## OH adlayer on Al-terminated NiAl(100), 1.0 nm² cell
rev-vdW-DF2 results
remark: not checked against measurements; the surface itself rearranges; at best metastable in rev-vdW-DF2
mean energy of formation per adsorbate from H₂O(g) and H₂(g) at 18.1 per nm²: -1.23 eV

## an adlayer of CH3C on Al/Ru-terminated RuAl(110), 1.01 nm² cell
r2SCAN+rVV10//rev-vdW-DF2 results
remark: not checked against measurements; a forced packing, past saturation; the slab's lower magnetic state isn't used
mean energy of formation per adsorbate from CH₄(g) and H₂(g) at 11.8 per nm²: 2.56 eV

## an adlayer of hfac on Al/Cu-terminated θ-CuAl2(101), 1.88 nm² cell, hfac: hexafluoroacetylacetonate
r2SCAN+rVV10//rev-vdW-DF2 results
remark: not checked against measurements
mean formation energy per adsorbate at 1.1 per nm², referenced to H₂O(g), CH₄(g), HF(g) and H₂(g): 8.09 eV
mean formation energy per adsorbate at 1.6 per nm², referenced to H₂O(g), CH₄(g), HF(g) and H₂(g): 8.24 eV

## atomic B adlayer on Ir(100), 1.19 nm² cell
rev-vdW-DF2 results
remark: the surface itself rearranges; lies above a mixture of thinner and denser layers in rev-vdW-DF2
mean energy of formation per adsorbate from BH₃(g) and H₂(g) at 13.4 per nm²: -1.83 eV

## C₂H₅ adlayer on Al-terminated Ni₂Al₃(101̄1), 1.21 nm² cell
rev-vdW-DF2 results
remark: not checked against measurements
mean energy of formation per adsorbate from CH₄(g) and H₂(g) at 6.6 per nm²: 0.91 eV
mean energy of formation per adsorbate from CH₄(g) and H₂(g) at 8.3 per nm²: 1.14 eV

## an adlayer of SiCl on Rh(100), 1.16 nm² cell
rev-vdW-DF2 results
remark: a forced packing, past saturation
average formation energy per adsorbate at a coverage of 12.0 nm⁻², relative to gas-phase SiH₄, HCl and H₂: -2.42 eV
average formation energy per adsorbate at a coverage of 13.8 nm⁻², relative to gas-phase SiH₄, HCl and H₂: -1.73 eV

## adlayer of Al(CH₃) on the Al-terminated (110) surface of D0₂₃-type ZrAl₃, 1.47 nm² cell
RPBE//rev-vdW-DF2 results
remark: not checked against measurements
average formation energy per adsorbed species at 10.9 per square nanometre, referred to solid aluminum and the gases CH₄ and H₂: 1.02 eV

## adlayer of Me-amd on Al/Cu-terminated η2-CuAl(001) (axes b < c < a), 1.48 nm² cell, Me-amd: N,N'-dimethylacetamidinate
RPBE//rev-vdW-DF2 results
remark: not checked against measurements
average formation energy per adsorbate at a coverage of 0.7 nm⁻², relative to gas-phase CH₄, NH₃ and H₂: 3.92 eV
average formation energy per adsorbate at a coverage of 1.4 nm⁻², relative to gas-phase CH₄, NH₃ and H₂: 4.11 eV
average formation energy per adsorbate at a coverage of 2.0 nm⁻², relative to gas-phase CH₄, NH₃ and H₂: 4.15 eV
average formation energy per adsorbate at a coverage of 2.7 nm⁻², relative to gas-phase CH₄, NH₃ and H₂: 4.29 eV
average formation energy per adsorbate at a coverage of 3.4 nm⁻², relative to gas-phase CH₄, NH₃ and H₂: 4.82 eV

## adlayer of dmap on Ni/Si-terminated NiSi(010) (axes b < a < c), 1.73 nm² cell, dmap: 1-dimethylamino-2-propoxide
optB88-vdW//rev-vdW-DF2 results
remark: not checked against measurements
mean formation energy per adsorbate at 0.6 per nm², referenced to CH₄(g), H₂O(g), NH₃(g) and H₂(g): 2.06 eV
mean formation energy per adsorbate at 1.2 per nm², referenced to CH₄(g), H₂O(g), NH₃(g) and H₂(g): 2.04 eV
mean formation energy per adsorbate at 1.7 per nm², referenced to CH₄(g), H₂O(g), NH₃(g) and H₂(g): 2.30 eV
mean formation energy per adsorbate at 2.3 per nm², referenced to CH₄(g), H₂O(g), NH₃(g) and H₂(g): 2.45 eV
mean formation energy per adsorbate at 2.9 per nm², referenced to CH₄(g), H₂O(g), NH₃(g) and H₂(g): 2.65 eV
mean formation energy per adsorbate at 3.5 per nm², referenced to CH₄(g), H₂O(g), NH₃(g) and H₂(g): 2.83 eV

## an adlayer of Cp on Si/Ti-terminated Ti5Si3(0001), 1.44 nm² cell
optB88-vdW//rev-vdW-DF2 results
remark: not checked against measurements
mean energy of formation per adsorbate from CH₄(g) and H₂(g) at 2.1 per nm²: 3.90 eV
mean energy of formation per adsorbate from CH₄(g) and H₂(g) at 3.5 per nm²: 4.76 eV
mean energy of formation per adsorbate from CH₄(g) and H₂(g) at 4.2 per nm²: 4.98 eV

## EtCp-covered CoSi₂(110) with Co/Si termination, 1.21 nm² cell
RPBE//rev-vdW-DF2 results
remark: not checked against measurements; lies above a mixture of thinner and denser layers in rev-vdW-DF2
mean energy of formation per adsorbate from CH₄(g) and H₂(g) at 4.1 per nm²: 9.08 eV

## adlayer of MoCp on Si-terminated Mo5Si3(110), 1.68 nm² cell
r2SCAN+rVV10//rev-vdW-DF2 results
remark: not checked against measurements; a forced packing, past saturation
average formation energy per adsorbed species at 6.0 per square nanometre, referred to solid molybdenum and the gases CH₄ and H₂: 7.14 eV